DFT results

crystal  space group  method  remark  result
Br₆Ge₂Sr  C2/m, #12  r2SCAN+rVV10  -  formation energy from the elements -1.35 eV per atom
ThTlInF6  P-6  DFT (r2SCAN)  doubtful: the cell and its end members may not have kept one structure  mixing enthalpy with respect to P-62m ThTl₂F₆ and P-62m ThIn₂F₆ -0.334 meV/atom
brownmillerite Al₂Ca₂O₅  -  hybrid DFT (HSE06)  -  calculated smallest valence-to-conduction band gap at the same k-point 5.338 eV
Pt2CuAl2  P3m1  r2SCAN+rVV10  -  mean atomic volume 15.5 Å³ per atom